1. zinc-blende Sn0.5Si0.5: r²SCAN+rVV10 magnetic moment per atom 0.0 Bohr magnetons per atom